First-principles data

crystal; symmetry; method; B0 [GPa]; shear modulus of elasticity [GPa]; tensile modulus [GPa]
Ba3Pt2; P-3m1, trigonal; r2SCAN+rVV10; 20; 8; 20
BeInF3; Pnma, orthorhombic; r2SCAN+rVV10; 20; 12; 29
Pt5Sn; P-62m; DFT-r2SCAN; 235; 42; 119
Ba2Ru2HgAs2; I4/mmm, tetragonal; r2SCAN+rVV10; 57; 35; 87
Th2TlC2Te2; C2/m, monoclinic; r2SCAN+rVV10; 57; 33; 83